MnFe3Pd2Pt2 [P4mm]
functional: DFT-r2SCAN
DOS within ~0.2 eV of EF: 0.595 states/eV per atom
spin polarization P close to the Fermi level: -54.96 %
largest atomic spin magnetic moment: 4.006 μ_B

InAl3O6 [R3], under biaxial strain of +2% in the (0001) plane, other dimensions fixed
functional: DFT-PBEsol
lowest optical-branch frequency at the BZ center (negative for an imaginary mode): 168.2 cm^-1
average high-frequency dielectric constant: 3.789
long-wavelength index of refraction (isotropic average): 1.946
ne − no: -0.036

Si5C7 [Cm], -1% biaxial strain in the (010) plane
functional: DFT-r2SCAN
DOS within ~0.4 eV of EF: 0.083 states/eV per atom
energy difference ΔE with respect to the unstrained lattice: 2.958 meV/atom
mean biaxial stress (tension positive): -4.665 GPa

TiNiCuAl [P4mm]
functional: EAM (force field)
remark: doubtful: it relaxed to a cell whose proportions differ from the given one's by over 8%
bulk modulus B0: 83 GPa

Si4GeSn3 [Cm], ε_biax = -1.2% in the (001) plane
functional: PET-OMat-S (machine-learned potential)
cell volume per atom: 25.9 Å^3/atom

Cu2ZnSnSTe3 [P1], -3.6% [001] uniaxial strain, lateral dimensions fixed
functional: DFT (LDA)
remark: doubtful
DOS within ~0.2 eV of EF: 0.041 states/eV per atom

Mg2TiSiO6 [R3], ε_[0001] = +2%, uniaxial
functional: DFT-PBEsol
remark: doubtful: it includes the strain energy of another functional's geometry
energy difference ΔE with respect to the unstrained lattice: 5.840 meV/atom

NbWCo6 [P-6m2]
functional: MACE-MPA-0 (machine-learned potential)
C44: 88.38 GPa